crystal; system; theory; remark; Al IAO charge (ground state) [e]
amorphous HfO2 on amorphous Al2O3; "Al atom (bonded to 5 O at 1.76 to 1.95 Å; 2.2 Å from the defect's centre; 0.9 Å into the amorphous Al2O3 from the interface) at an O vacancy with added H (charge +3; 1.2 Å into the amorphous HfO2 from the interface) in a stack"; HSE06; "one small model of the interface; includes a wider rearrangement of the stack; atoms move off their sites; the passivant doesn't stay bonded at the defect"; 1.31